amorphous InGaZnO4 of low density (5.24 g/cm³), O vacancy (charge +1; the missing O was bonded to 2 Ga and 1 Zn; nearest metals Ga at 1.8 Å, Zn at 2.1 Å, Ga at 2.5 Å, In at 3.4 Å and In at 3.7 Å)
functional: LAK on r2SCAN geometries
remark: not checked against measurements; a learned potential made the glass; this form is never the stable one in HSE06
rms EPR linewidth ΔB_rms (whole pattern, In, Ga and H hyperfine structure): 141.1 mT
square root of the second central moment of the full EPR spectrum due to In, Ga and H hyperfine interactions without the nucleus contributing most: 7.7 mT
spin PR (fraction of the ~170-atom supercell): 0.029